Simulation summary

| Crystal | Symmetry | System | Theory | Remark | Result |
|---|---|---|---|---|---|
| transition state of the gas-phase ligand exchange Sc(Me-amd)3 + BH3 → ScH(Me-amd)2 + BH2N(C(CH3)(NCH3))(CH3) | - | singlet path, step 1 of 2; Me-amd: N,N'-dimethylacetamidinate | ωB97X-D3(BJ) | - | B-N distance (bond that the reaction forms) 3.12 Å; B-N Mayer bond order (bond that the reaction forms) 0.00 |
| inward N diffusion step at the RhAl(110) surface terminated by Al and Rh | - | most weakly bound N adatom at a coverage of 5.3 atoms/nm² (4 per cell), the rest remaining adsorbed, from its most stable surface site to its most stable subsurface site within 2.15 Å of the surface | rev-vdW-DF2 | not checked against measurements; metastable, as a structure with two adatoms bonded lies lower; the highest saddle may be that of a move along the surface | zero-point correction to the barrier -0.02 eV |
| reaction Al(CH3)3* → Al(CH3)2* + CH3* on Rh(111) precovered with 1.3 hfac per nm² | - | 1.57 nm² cell, hfac: hexafluoroacetylacetonate | harmonic transition-state theory on r2SCAN+rVV10//rev-vdW-DF2 | the same calculation in rev-vdW-DF2 missed its lab check on clean surfaces' barriers; the slab's lower magnetic state isn't used; may be too fast, as any rise to the separated fragments isn't counted | log10 of the reaction probability per collision from the gas (300 °C, if the layer doesn't block it) 0.0 |
| 4H-SiC | P63mc | pair made of a sulfur-on-carbon substitution and fluorine at an interstitial site, 4H polytype, charge +1, on the C site with 4 Si at 1.88 to 1.90 Å, atom: F with 3 Si at 1.91 to 1.93 Å, 1 S at 2.23 Å and 5 C at 2.29 to 2.35 Å, part of the defect | PBEsol ΔSCF on r2SCAN geometries | such values missed their lab check, which had only other elements | core-level F 1s binding-energy shift (relative to F on C's site at charge +1) -1.90 eV |
| the reaction CH3OH* → CH2OH* + H* on Mo(110) precovered with 6.2 I per nm² | - | 1.12 nm² cell | RPBE//rev-vdW-DF2 | not checked against measurements | reaction energy (each species adsorbed separately) 0.39 eV |
| a-Hf2Si2O5N2 | - | reaction Hf-O + H2 → Hf-H + H-O of one molecule with one Hf-O bond, avg. over 3 typical bond sites | PBE0-D3(BJ) on r2SCAN+rVV10 geometries | the same calculation in r2SCAN+rVV10 missed its lab check on reaction energies; a learned potential made the glass; the search is unsure in glasses with a metal; at some sites the attacked bond doesn't fully break; at some sites the search may have missed a lower form | reaction energy (from the free gas and the empty glass, negative if favourable) 1.64 eV |
| amorphous Ga2O3 | - | O atom (bonded to 3 Ga; 2.83 Å from the defect) at an O vacancy (charge 0; the missing O was bonded to 3 Ga; nearest metals Ga at 1.4 Å, Ga at 1.6 Å, Ga at 2.3 Å, Ga at 3.1 Å and Ga at 3.6 Å) | r²SCAN | not checked against measurements; a learned potential made the glass; with the core hole its sign may differ | initial-state O 1s binding-energy shift (relative to its element's mean in the defect-free film) 0.99 eV; initial-state O 1s binding-energy shift (relative to the same atom without the defect) 0.34 eV |
| amorphous Ga-Zn mixed oxide with a molar Ga-to-Zn ratio of 1:5 | - | Zn atom (bonded to 4 O; 3.88 Å from the defect) at interstitial H (charge +1; as a hydroxyl; nearest metals Ga at 2.5 Å, Zn at 2.6 Å, Zn at 2.9 Å, Zn at 2.9 Å and Zn at 3.0 Å) | r²SCAN | such values missed their lab check; a learned potential made the glass | quadrupole coupling C_Q of ⁶⁷Zn -19.0 MHz; field-gradient asymmetry η 0.83 |
| amorphous In-Ga-Zn-O (In:Ga:Zn = 5:1:6) | - | O atom (bonded to 2 In and 2 Ga; 2.78 Å from the defect) at interstitial H (charge -1; as H on metal; nearest metals Zn at 1.6 Å, In at 2.6 Å, Zn at 2.7 Å, Ga at 3.1 Å and Zn at 3.1 Å) | HSE06 on r2SCAN geometries | such values missed their lab check; a learned potential made the glass; usually not the lowest form at this charge; includes a lasting rearrangement of the glass | quadrupole coupling C_Q of ¹⁷O 3.59 MHz |
| Ta substituting for Ru in amorphous Ru70Ta30 | - | mean across local environments, one per site | r²SCAN | not checked against measurements; a learned potential made the glass; only 1 site gave a value; sites were chosen for an easy hop of the host's atom | binding energy to a neighbouring Ru vacancy (positive if they attract) 0.16 eV; barrier to hop into a neighbouring Ru vacancy 0.46 eV |
| hexagonal La2O3 with a bare (0001) surface | - | surface O atom (bonded to H and 3 La; 0.4 Å above the adsorbate-free surface's top heavy atom) beside reacted acetylacetone (enol) (split into C5H7O2 (on La) and H (on O)), adsorbed at an areal density of 0.83/nm² | PBEsol ΔSCF on r2SCAN+rVV10 geometries | its lab check passed, but had no case like this; other products may be lower; a little less sure, as it converged slowly | core-level O 1s binding energy (from the vacuum level of the adsorbate-free surface, calibrated to one measured line) 535.84 eV |
| nitrogen dangling bond with three Ga neighbours plus an added H atom, near the interface of a Si3N4 on GaN(1-100) stack | - | GaN side of interface 2, d = 1.1 Å | r²SCAN | one site in one model; this method missed its lab check | N-H bond length (charge state 0) 1.021 Å; harmonic N-H stretch wavenumber (charge state 0) 3389 cm-1; anharmonic N-H stretch wavenumber (charge state 0) 3213 cm-1; harmonic N-D stretch wavenumber (charge state 0) 2476 cm-1; anharmonic N-D stretch wavenumber (charge state 0) 2382 cm-1 |
| fluorinated m-HfO2(-111) slab with 18.3 F atoms per nm² of surface | - | N atom (bonded to 2 C and Si, and to Hf of the surface; one of 2 alike) of intact adsorbed SiH(NMe2)3, adsorbed at an areal density of 0.76/nm² | r2SCAN ΔSCF on r2SCAN+rVV10 geometries | its lab check passed, but had no case like this; the surface is metastable, as it has a lower form; a bond of the surface opens | core-level N 1s binding energy (from the vacuum level of the adsorbate-free surface, calibrated to one measured line) 406.60 eV |
| Al(CH3)2 adsorbed on Al-terminated γ-TiAl(110) precovered with 7.3 I per nm² | - | surface cell area 1.37 nm² | RPBE//rev-vdW-DF2 | the same calculation in rev-vdW-DF2 missed its lab check on clean surfaces; the surface itself rearranges; the layer rearranges into a lower form than its reference; an adsorbed state may be short-lived; the layer has a lower arrangement that the search missed; the search may have missed a lower arrangement of the layer; may include a further rebuilding of the surface; it binds differently on the clean surface | change in adsorption energy from the clean surface (positive if weaker) 0.39 eV |
| vacant O site near the boundary between non-crystalline HfO2 and non-crystalline Al2O3 | - | at a depth of 0.1 Å in amorphous Al2O3 from interface 1, with 1 Al and 2 Hf nearest neighbors | HSE06 | one site in one model; the glass itself may hold the carrier; the defect moves or rebonds away from this site; a lower structure may be missing; this method missed its lab check; includes rebonding | mass-weighted displacement ΔQ between the charge states (+2/-1) 16.3 amu^½ Å |
| bare rutile TiO2(110) | - | ordered monolayer of the carboxylic acid C3H6O2 (R-COOH → RCOO* + H*, R = ethyl, H* on a surface anion), 2.61 molecules per nm², 1 per cell | r2SCAN+rVV10 on rev-vdW-DF2 geometries | this kind of calculation missed its lab check; sensitive to the slab's thickness; such changes were mostly too negative | change in work function on coating (the step in the vacuum level, with no band bending) -1.67 eV |